Simulation summary

According to PET-MAD-S 1.6 (machine-learned potential), wurtzite AlN (P63mc) (+3.6% biaxial strain in the (0001) plane, other dimensions held) has an energy relative to the unstrained cell of 38.35 meV/atom and a mean in-plane stress, positive in tension of 15.25 GPa.

According to PBE, Li6CS (P-6m2) (+3% biaxial strain in the (0001) plane) has a lattice constant a of 4.112 Å, a lattice constant c of 7.196 Å, a density of 1.350 g/cm³, a mean distance to the nearest neighbour of 2.201 Å, a shortest distance from S to its first shell of neighbours of 2.374 Å and a longest distance from S to its first shell of neighbours of 2.831 Å.

According to SevenNet-0 (machine-learned potential), BaInO2I (Cmcm) has a bulk modulus of 32 GPa.

According to PBE, cubic spinel cadmium indate ((110) in-plane biaxial strain of -2%) has an energy relative to the unstrained cell of 7.313 meV/atom and a mean in-plane stress, positive in tension of -4.011 GPa.